Computed values

Task: estimate the optB86b-vdW result for HfTi3N4 [R-3m] (-1% uniaxial strain along [0001]).
Answer: density of states within about 0.2 eV of the Fermi energy 0.392 states/eV per atom

Task: estimate the rev-vdW-DF2 result for HfZrSe3Te [P3m1] (-1.5% biaxial strain in the (0001) plane).
Answer: density of states within about 0.2 eV of the Fermi energy 0.216 states/eV per atom

Task: estimate the DFT-PBE result for Mg2Mn2N [P4/mmm] (+0.5% uniaxial strain along [100]) (remark: not the ground state).
Answer: density of states within about 0.2 eV of the Fermi energy 0.607 states/eV per atom, spin polarization P close to the Fermi level -20.33 % and largest atomic spin magnetic moment 3.607 Bohr magnetons

Task: estimate the DFT-PBEsol result for In3GaTe4 [Cmmm, no. 65].
Answer: density of states within about 0.2 eV of the Fermi energy 0.426 states/eV per atom, Voigt–Reuss–Hill shear modulus 18.79 GPa, Young's modulus (Voigt–Reuss–Hill average) 49.99 GPa, Poisson's ratio νH in the Hill approximation 0.330, polycrystalline longitudinal sound velocity 3.290 km/s and shear sound speed (polycrystalline) 1.658 km/s

Q: What does rSCAN give for ZnGeAs2 [R3m, no. 160]?
A: The density of states within about 0.2 eV of the Fermi energy is 0.128 states/eV per atom.

Q: What does DFT-r2SCAN give for Hf2Nb2CN3 [Pm] (-0.75% biaxial strain in the (001) plane)?
A: The density of states within about 0.2 eV of the Fermi energy is 0.251 states/eV per atom, the strain energy is 2.371 meV/atom and the average in-plane normal stress (+ tensile, − compressive) is -4.246 GPa.

Task: estimate the DFT-PBE result for In3AlN2As2 [Cmm2, no. 35] (on the lattice of In3AlN2P2).
Answer: density of states within about 0.2 eV of the Fermi energy 0.141 states/eV per atom

Q: What does revTPSS give for IrPt [Pm-3m, no. 221]?
A: The density of states within about 0.2 eV of the Fermi energy is 1.480 states/eV per atom, the ⟨vF⟩ is 3.682 10⁵ m/s and the energy per atom referenced to the Cmmm structure is 179.2 meV/atom.

Task: estimate the DFT (LDA) result for VTa3P4 [Pmm2, no. 25] (on the lattice of VMo3P4).
Answer: density of states within about 0.2 eV of the Fermi energy 0.203 states/eV per atom

Task: estimate the DFT-PBEsol result for AuAgPb3 [C2, no. 5] (on the lattice of AuAgSn3).
Answer: density of states within about 0.2 eV of the Fermi energy 0.359 states/eV per atom

Q: What does DFT (LDA) give for B20 NiSi [P2_13, no. 198] (-4.5% uniaxial strain along [111]) (remark: doubtful: the k-mesh, or the interpolation on it, may be too coarse)?
A: The density of states within about 0.2 eV of the Fermi energy is 0.348 states/eV per atom.

Q: What does optB88-vdW give for Sn2GeGa5 [P3m1, no. 156] (on the lattice of Sn2GeSi5)?
A: The density of states within about 0.2 eV of the Fermi energy is 0.495 states/eV per atom.

Task: estimate the DFT-PBE result for Pt4GeSi3 [Pm, no. 6].
Answer: density of states within about 0.2 eV of the Fermi energy 0.231 states/eV per atom

Q: What does DFT-PBEsol give for Cs2InBiCl6 [P4/mmm] (+4.5% shear strain between [110] and [001]) (remark: doubtful)?
A: The density of states within about 0.2 eV of the Fermi energy is 0.163 states/eV per atom.

Q: What does DFT-PBE give for ZrTiSi2 [Pmn2_1, no. 31] (-2.4% biaxial strain in the (001) plane, other dimensions held)?
A: The density of states within about 0.2 eV of the Fermi energy is 0.301 states/eV per atom, the strain energy is 22.34 meV/atom and the average in-plane normal stress (+ tensile, − compressive) is -9.422 GPa.

Task: estimate the PBE+D3 result for CuO [P4_2/mmc, no. 131] (+2.4% uniaxial strain along [001]).
Answer: density of states within about 0.2 eV of the Fermi energy 0.569 states/eV per atom and ⟨vF⟩ 2.916 10⁵ m/s

Task: estimate the DFT (LDA) result for CoPd [P-3m1, no. 164].
Answer: density of states within about 0.2 eV of the Fermi energy 1.206 states/eV per atom, spin polarization P close to the Fermi level -48.62 % and largest atomic spin magnetic moment 1.756 Bohr magnetons
In the lab, CoPd (phase not stated) shows an ordered moment of 2 μB (for Co, neutron diffraction).

Q: What does PBE+SOC give for Zr2InC MAX phase [P63/mmc] (-3% uniaxial strain along [0001])?
A: The density of states within about 0.2 eV of the Fermi energy is 0.307 states/eV per atom.

Task: estimate the WC result for MnVSb2 [P-3m1].
Answer: density of states within about 0.2 eV of the Fermi energy 0.871 states/eV per atom, ⟨vF⟩ 2.213 10⁵ m/s, spin polarization P close to the Fermi level 27.78 % and largest atomic spin magnetic moment 2.806 Bohr magnetons

Task: estimate the TPSS result for Ti3BC2 [I4/mmm, no. 139] (at 16 GPa).
Answer: density of states within about 0.2 eV of the Fermi energy 0.263 states/eV per atom

Q: What does DFT-PBE give for ZrCuSiAs [P4/nmm] (+2% biaxial strain in the (001) plane)?
A: The density of states within about 0.2 eV of the Fermi energy is 0.175 states/eV per atom, the strain energy is 8.931 meV/atom and the average in-plane normal stress (+ tensile, − compressive) is 4.190 GPa.

Q: What does DFT-PBE give for AuZn3 [Pm-3m, no. 221]?
A: The density of states within about 0.2 eV of the Fermi energy is 0.270 states/eV per atom, the Voigt–Reuss–Hill shear modulus is 12.52 GPa, the Young's modulus (Voigt–Reuss–Hill average) is 35.98 GPa, the elastic modulus C11 is 119.3 GPa, the elastic modulus C12 is 82.22 GPa and the elastic modulus C44 is 9.59 GPa.

Task: estimate the GFN1-xTB (tight binding) result for 1T-TiSe2 (at 4.5 GPa) (remark: doubtful: it relaxed to a cell whose proportions differ from the given one's by over 8%).
Answer: density of states within about 0.2 eV of the Fermi energy 0.724 states/eV per atom and ⟨vF⟩ 1.049 10⁵ m/s

Task: estimate the DFT-r2SCAN result for Ta3Ge4Si2 [C222] (+2% uniaxial strain along [001]).
Answer: density of states within about 0.2 eV of the Fermi energy 0.375 states/eV per atom and axial stress under uniaxial loading (tensile positive) 7.800 GPa